compound & symmetry & method & result \\
\hline
MoYO4 & C2/c & r2SCAN+U & elastic stiffness C44 65.3 GPa; elastic stiffness C55 87.5 GPa; elastic stiffness C66 68.9 GPa; elastic stiffness C15 2.2 GPa; elastic stiffness C25 -5.6 GPa; elastic stiffness C35 -17.1 GPa \\
BiEr2Li3S6 & C2/m & r²SCAN & valence-band separation E_v1 − E_v2 0.25 eV \\
C8H8Cl2CoN2S2 & C2/c & r2SCAN+rVV10 & shear modulus 9.1 GPa; Young's modulus of elasticity 23.5 GPa; Poisson's ratio 0.29; volumetric mass density 1.92 g/cm^3; bulk modulus of elasticity 12.2 GPa; universal anisotropy index A^U 6.5 \\
CuTa2O6 & C2/m & r2SCAN+U & energy above the convex hull 79 meV atom⁻¹; volumetric mass density 7.98 g/cm^3; ΔE_f with SOC -2.591 eV/atom \\
Y7FeCl12 & R-3 & r2SCAN+rVV10 shifted to the HSE06 gap & n_⊥c (λ = 589 nm) 2.61; refractive index along the c axis at 589 nm 2.40 \\
NpI4Cl & I4/m & r2SCAN+rVV10 & conduction-band effective mass parallel to the ab plane 3.2 m_0; electron mass parallel to the c-axis 8.0 m_0 \\
Al3CuTi2 & R-3m & r²SCAN & Ti atomic magnetic moment μ(Ti) 0.73 Bohr magnetons \\
Y2IrSi2 & P4/mbm & r²SCAN & volume-normalized absorption cross section of a small nanosphere in water (400–700 nm) 11 μm²/μm³; volume-normalized absorption cross section of a small nanosphere in water (700–1350 nm) 6.6 μm²/μm³ \\
Nb3B2S & P63/mmc & r²SCAN & L* (CIELAB colour) 76; CIE 1976 a* coordinate 1; CIELAB b* 4; C*_ab 4 \\
LaRh2GaP & P4/nmm & r²SCAN & wavelength of the dip in reflectivity 550 nm; dip reflectivity R_dip 41 % \\
CuIr2Mg8 & C2/m & r²SCAN & Mg–Ir nearest-neighbor distance 2.66 Å; Mg–Cu nearest-neighbor distance 2.71 Å \\
Ga6La12C & R-3 & r²SCAN & La–C nearest-neighbor distance 2.59 Å; La–Ga nearest-neighbor distance 3.05 Å \\